Calculated properties

the reaction HCOOH* → CHOH* + O* on Ru(0001) precovered with 1.9 chd per nm², 1.59 nm² cell, chd: 1,3-cyclohexadiene
functional: harmonic transition-state theory on RPBE//rev-vdW-DF2
remark: any barrier to entering the layer is left out
log10(s_r) at 300 °C, with s_r the reactive sticking coefficient without blocking by the layer: -13.4

Ni(PF₃)₄* dissociation into Ni(PF₃)₃* and PF₃* on the Ni/Si-terminated NiSi(111) surface
functional: harmonic transition-state theory on r2SCAN+rVV10//rev-vdW-DF2
remark: the same calculation in rev-vdW-DF2 missed its lab check on barriers
base-10 logarithm of the reactive sticking coefficient at 300 °C: -8.4

Al(C₂H₅)₃* ⟶ Al(C₂H₅)₂* + C₂H₅* on Al/Ir-terminated IrAl(110) with an Cl areal density of 6.8 atoms per nm², 1.02 nm² surface supercell
functional: harmonic transition-state theory on optB88-vdW//rev-vdW-DF2
remark: the same calculation in rev-vdW-DF2 missed its lab check on clean surfaces' barriers; any barrier to entering the layer is left out; the saddle is mainly another motion than the bond's breaking; may be too fast, as any rise to the separated fragments isn't counted
log10(s_r) at 300 °C, with s_r the reactive sticking coefficient without blocking by the layer: 0.0

reaction HCOOH* → HCO* + OH* on Mo(110) precovered with 1.1 PhMe per nm², 1.75 nm² surface supercell
functional: harmonic transition-state theory on r2SCAN+rVV10//rev-vdW-DF2
remark: the same calculation in rev-vdW-DF2 missed its lab check on clean surfaces' barriers; any barrier to entering the layer is left out
log10(s_r) at 300 °C, with s_r the reactive sticking coefficient without blocking by the layer: 0.0

reaction Ni(tmeda)Cl2* → Ni(tmeda)Cl* + Cl* on Al/Ni-terminated NiAl(110) precovered with 7.3 CH3 per nm², 1.64 nm² cell, tmeda: tetramethylethylenediamine
functional: harmonic transition-state theory on rev-vdW-DF2
remark: this method missed its lab check on clean surfaces' barriers; any barrier to entering the layer is left out; only an estimate, as no saddle converged; may be too fast, as any rise to the separated fragments isn't counted
log10(s_r) at 300 °C, with s_r the reactive sticking coefficient without blocking by the layer: -0.4

reaction IrCp(CO)2* → Ir(CO)2* + (Cp)* on Ir(111) precovered with 3.7 NH per nm², 1.61 nm² surface supercell
functional: harmonic transition-state theory on optB88-vdW//rev-vdW-DF2
remark: the same calculation in rev-vdW-DF2 missed its lab check on clean surfaces' barriers; the layer has a lower arrangement that the search missed; the search may have missed a lower arrangement of the layer; may be too fast, as any rise to the separated fragments isn't counted
log10(s_r) at 300 °C, with s_r the reactive sticking coefficient without blocking by the layer: 0.0

Cl loss from SiH₂Cl₂* to give SiH₂Cl* and Cl* on the Si-terminated (112) facet of tetragonal-phase WSi₂ already carrying 6.4 Br adatoms per nm², 1.24 nm² surface supercell
functional: harmonic transition-state theory on RPBE//rev-vdW-DF2
remark: the layer has a lower arrangement that the search missed; the surface itself rearranges
log10(s_r) at 300 °C, with s_r the reactive sticking coefficient without blocking by the layer: -32.2

reaction Co(tmeda)Cl2* → Co(CH3N(CH2)CH2CH2N(CH3)CH3)Cl2* + H* on Si-terminated CoSi2(111) precovered with 6.1 Co per nm², 1.49 nm² cell, tmeda: tetramethylethylenediamine
functional: harmonic transition-state theory on r2SCAN+rVV10//rev-vdW-DF2
remark: the same calculation in rev-vdW-DF2 missed its lab check on clean surfaces' barriers; the barrier may be too high, as the path starts above the reactants' lowest state; may include the slab's own magnetism; may be too fast, as any rise to the separated fragments isn't counted
base-10 logarithm of the reactive sticking coefficient at 300 °C: 0.0